[PBE+D4+U] cubic Zn8SeS6O (F-43m, No. 216) (remark: doubtful: it includes the strain energy of another functional's geometry): ΔH_mix relative to Zn4SeS3 (P-43m) and Zn4S3O (P-43m) = 24.95 meV per atom